Calculated properties

diamond cubic Si (Fd-3m), Zn on Si's site next to interstitial Co, in its lowest form at each charge; DFT-HSE06 (remark: the spin is unsure); minimum principal component of the elastic dipole tensor for q = 0 (positive = expansive): -1.7 eV; intermediate eigenvalue of the elastic dipole tensor in charge state 0 (positive for lattice expansion): 4.6 eV; P_1 in the 0 charge state (elastic dipole principal values ordered P_1 ≥ P_2 ≥ P_3, positive for dilatation of the crystal): 7.6 eV
hexagonal gallium(III) nitride, substitutional tin impurity at the gallium site paired with a substitutional oxygen impurity at the nitrogen site (Sn_Ga–O_N), in its lowest form at each charge; DFT-HSE06 (remark: the pair may not be bound; not checked against measurements); minimum principal component of the elastic dipole tensor, charge state +2, Fermi level at the valence band maximum (positive for expansion): 6.5 eV; intermediate principal value of the force dipole tensor (elastic dipole, positive for dilation of the crystal) in the +2 charge state, E_F at the valence band top: 12.0 eV; P_1 in the +2 charge state for E_F = E_v (elastic dipole principal values ordered P_1 ≥ P_2 ≥ P_3, positive for dilatation of the crystal): 12.6 eV
monoclinic ZrO2 (P21/c), Cl on O's site next to Nb on Zr's site, in its lowest form at each charge; DFT-r2SCAN (remark: the supercell may bias an open shell's anisotropy; not checked against measurements); minimum principal component of the elastic dipole tensor for q = 0 (positive = expansive): -2.7 eV; intermediate eigenvalue of the elastic dipole tensor in charge state 0 (positive for lattice expansion): 3.6 eV; P_1 in the 0 charge state (elastic dipole principal values ordered P_1 ≥ P_2 ≥ P_3, positive for dilatation of the crystal): 17.6 eV
alpha-quartz silicon dioxide (No. 154), substitutional zirconium impurity at the silicon site paired with a substitutional zirconium impurity at the silicon site (Zr_Si–Zr_Si), in its lowest form at each charge; DFT-r2SCAN (remark: the pair may not be bound; not checked against measurements); minimum principal component of the elastic dipole tensor for q = 0 (positive = expansive): 5.5 eV; intermediate eigenvalue of the elastic dipole tensor in charge state 0 (positive for lattice expansion): 6.2 eV; P_1 in the 0 charge state (elastic dipole principal values ordered P_1 ≥ P_2 ≥ P_3, positive for dilatation of the crystal): 16.6 eV
α-aluminum oxide, substitutional magnesium impurity at the aluminum site paired with a substitutional hafnium impurity at the aluminum site (Mg_Al–Hf_Al), in its lowest form at each charge; DFT-HSE06 (remark: not checked against measurements); minimum principal component of the elastic dipole tensor for q = 0 (positive = expansive): 20.5 eV; intermediate eigenvalue of the elastic dipole tensor in charge state 0 (positive for lattice expansion): 23.2 eV; P_1 in the 0 charge state (elastic dipole principal values ordered P_1 ≥ P_2 ≥ P_3, positive for dilatation of the crystal): 25.0 eV
4H-silicon carbide (No. 186), substitutional vanadium impurity at the silicon site paired with a substitutional gallium impurity at the silicon site, in its lowest form at each charge; DFT-HSE06 (remark: not checked against measurements); minimum principal component of the elastic dipole tensor for q = 0 (positive = expansive): 5.4 eV; intermediate eigenvalue of the elastic dipole tensor in charge state 0 (positive for lattice expansion): 10.3 eV; P_1 in the 0 charge state (elastic dipole principal values ordered P_1 ≥ P_2 ≥ P_3, positive for dilatation of the crystal): 10.9 eV
zinc-blende gallium(III) arsenide (No. 216), substitutional silicon impurity at the arsenic site paired with a substitutional silicon impurity at the arsenic site (Si_As–Si_As), in its lowest form at each charge; DD-r2SCAN (remark: the pair may not be bound); minimum principal component of the elastic dipole tensor, charge state -2, Fermi level at the valence band maximum (positive for expansion): -0.3 eV; intermediate principal value of the force dipole tensor (elastic dipole, positive for dilation of the crystal) in the -2 charge state, E_F at the valence band top: -0.2 eV; P_1 in the -2 charge state for E_F = E_v (elastic dipole principal values ordered P_1 ≥ P_2 ≥ P_3, positive for dilatation of the crystal): -0.2 eV
β-gallium(III) oxide, hydrogen interstitial paired with a substitutional iron impurity at the gallium site (H_i–Fe_Ga), in its lowest form at each charge; DFT-r2SCAN (remark: the pair may not be bound; the supercell may bias an open shell's anisotropy; not checked against measurements); minimum principal component of the elastic dipole tensor, charge state +2, Fermi level at the valence band maximum (positive for expansion): -0.3 eV; intermediate principal value of the force dipole tensor (elastic dipole, positive for dilation of the crystal) in the +2 charge state, E_F at the valence band top: 2.9 eV; P_1 in the +2 charge state for E_F = E_v (elastic dipole principal values ordered P_1 ≥ P_2 ≥ P_3, positive for dilatation of the crystal): 4.6 eV
monoclinic HfO2 (P21/c), Si on Hf's site next to W on Hf's site, in its lowest form at each charge; DD-r2SCAN (remark: the supercell may bias an open shell's anisotropy; not checked against measurements); minimum principal component of the elastic dipole tensor for q = 0 (positive = expansive): -20.5 eV; intermediate eigenvalue of the elastic dipole tensor in charge state 0 (positive for lattice expansion): -0.4 eV; P_1 in the 0 charge state (elastic dipole principal values ordered P_1 ≥ P_2 ≥ P_3, positive for dilatation of the crystal): 2.0 eV
wurtzite AlN (P63mc), Be on Al's site next to C on N's site, in its lowest form at each charge; DFT-HSE06 (remark: the pair may not be bound; not checked against measurements); minimum principal component of the elastic dipole tensor, charge state -2, Fermi level at the valence band maximum (positive for expansion): -11.9 eV; intermediate principal value of the force dipole tensor (elastic dipole, positive for dilation of the crystal) in the -2 charge state, E_F at the valence band top: 9.2 eV; P_1 in the -2 charge state for E_F = E_v (elastic dipole principal values ordered P_1 ≥ P_2 ≥ P_3, positive for dilatation of the crystal): 9.5 eV
bixbyite indium(III) oxide, substitutional titanium impurity at the indium site paired with a substitutional magnesium impurity at the indium site (Ti_In–Mg_In), in its lowest form at each charge; DFT-HSE06 (remark: not checked against measurements); minimum principal component of the elastic dipole tensor for q = 0 (positive = expansive): -13.9 eV; intermediate eigenvalue of the elastic dipole tensor in charge state 0 (positive for lattice expansion): -13.1 eV; P_1 in the 0 charge state (elastic dipole principal values ordered P_1 ≥ P_2 ≥ P_3, positive for dilatation of the crystal): -12.4 eV